Compound  Space group  System  Functional  Result
Ti3IrO  Cmcm  (010) surface  DFT (r2SCAN)  surface energy 2.0 J/m2
cubic perovskite PdEuH₃  -  -  DFT (r2SCAN)  magnetic moment 1.4 μB/atom
GaZnPS  R3m  -  r²SCAN+rVV10  bulk modulus 85 GPa
Ni₂CoP₂O₈  P2₁  -  r²SCAN+U  density 4.31 g/cm³; energy above competing phases 2 meV/atom
bismuth orthoarsenate (BiAsO₄)  I4₁/a  -  DFT (r2SCAN)  shear modulus 43 GPa; Young's modulus 117 GPa
(C₄H₆O₄)(CH₄ON₂)  C2/c  -  r²SCAN+rVV10  bulk modulus 21 GPa
Fe₉Ca₄O₁₇  P1  -  r²SCAN+U  bulk modulus 145 GPa
CaSrH₄  P2₁/m  -  DFT (r2SCAN)  shear modulus 28 GPa; Young's modulus 68 GPa